Formula & Space group & Method & Result \\
\hline
Rb2CuFe(CN)6 & I4/mmm & r2SCAN & E$_{hull}$ 141 meV/atom; cohesive energy 5.34 eV atom⁻¹; ρ 2.71 g/cm3 \\
NiCo(TeO$_3$)$_2$ & C2 & r²SCAN+U & CBM effective mass 1.10 m0 \\
Na3Er2TmTe6 & C2/m & r²SCAN+rVV10 & Tm–Te nearest-neighbor distance 3.04 Å; Er–Te nearest-neighbor distance 3.05 Å; Na–Te nearest-neighbor distance 3.20 Å \\
Ba$_2$AgF$_8$ & Immm & r²SCAN with spin–orbit coupling & magnetocrystalline anisotropy energy per unit volume 0.020 MJ/m³; E$_{MAE}$ 0.011 meV per magnetic atom \\
Ga$_4$SnS$_7$ & Pc & r2SCAN & electron DOS effective mass 0.58 m0; N$_C$ (300 K) 1.1e+19 per cm³; energy separation to the next conduction band 0.02 eV; m$_h$* 1.9 m0; m$_h$* (DOS) 2.3 m0; effective density of states at the valence band edge at 300 K 8.5e+19 per cm³ \\
RbCdUBr6 & P-31c & r²SCAN+U & E$_{hull}$ 33 meV/atom; ρ 4.27 g/cm3 \\
KNbS$_2$ & P6$_3$/mmc & GW (G0W0@r²SCAN) & calculated electronic band gap 1.37 eV \\
K$_3$Li(SeO$_3$)$_2$ & P$\bar{3}$m1 & r2SCAN & mean Bader effective charge Q$_B$ of K 0.85 e; mean Bader effective charge Q$_B$ of Li 0.94 e; mean Bader effective charge Q$_B$ of Se 1.91 e; mean Bader effective charge Q$_B$ of O -1.22 e \\
K$_5$AgI$_4$ & I4/mmm & r²SCAN+rVV10 shifted to the HSE06 gap & ordinary refractive index at 589 nm 2.18; index of refraction along c at a wavelength of 589 nm 1.97 \\
Nb$_2$Te$_9$ & P$\bar{1}$ & r²SCAN+rVV10 & calculated E$_g$^dir (with SOC) 0.60 eV \\
Rh$_4$Pd & Immm & r2SCAN & distance between nearest rhodium atoms 2.66 Å; distance between nearest palladium atoms 2.70 Å \\
CdHfTeO$_6$ & P$\bar{3}$1c & r²SCAN shifted to the HSE06 gap & ordinary refractive index at 589 nm 2.01; index of refraction along c at a wavelength of 589 nm 1.90 \\
Cu$_3$Si & C2/m & r2SCAN & mean Bader effective charge Q$_B$ of Cu -0.01 e; mean Bader effective charge Q$_B$ of Si 0.04 e \\
NbPd$_2$Se$_3$ & P2$_1$/m & r²SCAN+rVV10 & average Bader volume of Pd 17.9 Å^3; average Bader volume of Nb 13.1 Å^3; average Bader volume of Se 25.6 Å^3 \\
Cu$_3$ZrS$_4$ & Amm2 & r2SCAN & E$_f$ -0.81 eV atom⁻¹ \\
SnNb2O6 & C2/c & r2SCAN & C44 73.5 GPa; C55 56.5 GPa; C66 57.9 GPa; C15 29.4 GPa; C25 0.4 GPa; C35 29.1 GPa \\
Ga3Cl7 & Pna21 & r²SCAN+rVV10 & CBM effective mass 2.70 m0 \\
Ba$_6$HfO$_8$ & Fm$\bar{3}$m & r2SCAN & C11 139 GPa; C12 51.4 GPa; C44 40.4 GPa \\
Ti$_3$VGa$_2$C$_2$ & P3m1 & r2SCAN & C11 307 GPa; C12 68.4 GPa; C13 93.9 GPa; C33 292 GPa; C44 124 GPa; C14 -2.3 GPa \\
KLi2Cu3As2 & R-3m & HSE06 & calculated smallest direct gap 0.89 eV; calculated fundamental gap including spin–orbit effects 0.76 eV \\
K$_2$CoPd$_2$O$_6$ & C2/m & r²SCAN+U & effective mass m$_n$* for electrons 20° away from the a axis 1.3 m0; electron m* (∥ b) 1.8 m0; effective mass of electrons at an angle of 10° to [101] 7.5 m0 \\
NiAu$_2$InO$_6$ & C2/c & r²SCAN+U & electron DOS effective mass 6.5 m0; N$_C$ (300 K) 4.2e+20 per cm³; energy difference from the first conduction band to the next with the same spin 0.00 eV; m$_h$* 2.2 m0; m$_h$* (DOS) 6.1 m0; effective density of states at the valence band edge at 300 K 3.8e+20 per cm³ \\
Y$_2$Fe$_6$Ge$_3$ & P$\bar{6}$2m & r2SCAN & E$_f$ -0.29 eV atom⁻¹ \\
ordered Ag$_2$Te$_{0.75}$Se$_{0.25}$ & P1 & r2SCAN & C44 6.9 GPa; C55 9.8 GPa; C66 13.7 GPa; C14 1.9 GPa; C15 7.1 GPa; C16 -1.6 GPa \\